DFT results

## Co2Sb3 in R-3c, (10-11)-oriented surface, 7.9-Å-thick slab
PBEsol+DMFT results
largest long-lived d-shell local moment in the paramagnetic state: 0.450 μB
max. d-shell μ_inst: 1.427 μB
ratio of the quasiparticle effective mass to the band mass: 1.431

## orthorhombic MgSiN2 in Pna21, substitutional Sb impurity at the Mg site, doped with 25% antimony
optB86b-vdW results
total magnetization of the cell: 0.978 μB
largest atomic spin magnetic moment: 0.220 μB

## Rh2ZnIn2 in P4/mbm
mBEEF results
density of states within about 0.4 eV of the Fermi energy: 0.397 states/eV per atom

## SrIrIn2Ga2 in Pmma, neutral interstitial Ir, 24-atom host supercell, chemical potentials taken from the elemental phases
DFT-PBEsol results
defect formation enthalpy ΔH_f: 0.68 eV

## ordered Ta0.5Nb0.5Sn2 in I4/mcm, substitutional Pb impurity at the Sn site, 1 in every 16 substituted
r²SCAN-L results
density of states within about 0.4 eV of the Fermi energy: 0.569 states/eV per atom

## V2RhC in P63/mmc
DFT (LDA) results
density of states within about 0.4 eV of the Fermi energy: 0.783 states/eV per atom

## alpha-Sn, substitutional Li, 1 in every 32 substituted
AM05 results
remark: doubtful: it includes the strain energy of another functional's geometry
substitution energy E_sub: 1.27 eV

## Nb2Mo2O11 in R-3m, sheet, 2 monolayers
HSE06+D3 results
mean nearest-neighbor separation: 1.791 Å
geometric thickness (center to center of the outermost atoms): 17.64 Å
mean interlayer d-spacing: 8.549 Å

## Mo2WPt6CuNi2 in Cmmm
hybrid DFT (HSE06) results
calculated band gap E_g: 0.00 eV

## Fe5CoNi4 in P4/m
MEAM (force field) results
remark: doubtful: it relaxed to a cell whose proportions differ from the given one's by over 8%
elastic stiffness c44: 86.62 GPa
Poisson's ratio (Voigt–Reuss–Hill average): 0.336
longitudinal wave speed c_L in a polycrystal: 5.809 km/s
shear sound speed (polycrystalline): 2.889 km/s
Debye temperature (elastic): 428.2 K

## Nb2IrSi2 in C2/m
r²SCAN+SOC results
density of states within about 0.4 eV of the Fermi energy: 0.445 states/eV per atom

## BaUO4 in Pbcm, Sr substituting for Ba, 1 in 4
DFT (r2SCAN) results
substitution energy E_sub: 0.11 eV

## CoS2O6F2 in P-3, sheet, 1 monolayer
r²SCAN+rVV10 results
m_h* (harmonic average over directions): 5.419 m₀
largest atomic spin magnetic moment: 2.687 μB

## K3YCl6 in R-3, substitutional S impurity at the Cl site, 1 in every 24 substituted
r²SCAN+D3(BJ)-ATM results
calculated largest energy gap near the Fermi level: 3.590 eV
calculated energy separation between the highest filled and lowest empty states: 1.107 eV

## Ba4Ti3O10 in Fmm2, As substituting for O (site 3 of 4), 1 in 20
DFT (r2SCAN) results
a-axis length: 5.872 Å
lattice constant b: 29.18 Å
lattice parameter c: 5.898 Å
average nearest-neighbor distance at the doped site: 2.373 Å
relative change in volume per atom: 6.053 %

## NaMgSb in P4/nmm, substitutional Si impurity at the Sb site, 1 in every 16 substituted
N12 results
substitution energy E_sub: 1.71 eV

## Bi2AsS in R-3m, (11-20) surface, 6.0 Å film
hybrid DFT (HSE06) results
calculated band gap E_g: 0.00 eV

## Cu6NbWTe8 in P-4m2, neutral Cu vacancy defect (site 2 of 3), 32-atom host supercell, chemical potentials taken from the elemental phases
BEEF-vdW results
remark: doubtful: it includes the strain energy of another functional's geometry
defect formation enthalpy ΔH_f: -0.11 eV

## Cd3Hg3S5Se in P1, substitutional In impurity at the Hg site (site 1 of 3), 1 in every 9 substituted
vdW-DF-cx results
calculated largest energy gap near the Fermi level: 0.237 eV
calculated energy separation between the highest filled and lowest empty states: 0.000 eV

## GaAl5As4Sb2 in P3m1, neutral As vacancy defect (site 3 of 4), 48-atom host supercell, chemical potentials taken from the elemental phases
MACE-MPA-0 (machine-learned potential) results
defect formation enthalpy ΔH_f: 3.72 eV

## Ti3Pt in Pm-3n
rev-vdW-DF2 results
ΔH_f: -0.67 eV/atom

## Mn6Co2Al7Ge in I4mm, intermediate defect pair
DFT-PBEsol results
remark: doubtful: the reference from which the result counts may be unsound
pair interaction energy E_int (negative values indicate attraction): 0.191 eV

## gamma-Ba4Ta2O9 in P63/m, substitutional Br impurity at the O site (4-fold site), 1 in every 18 substituted
vdW-DF2 results
remark: doubtful: it includes the strain energy of another functional's geometry
substitution energy E_sub: 3.22 eV

## RbCrI3 in P-1, neutral Cr vacancy defect (site 2 of 2), simulation box of 30 atoms
DFT-PBEsol results
total magnetization of the cell: 18 μB
largest atomic spin magnetic moment: 3.628 μB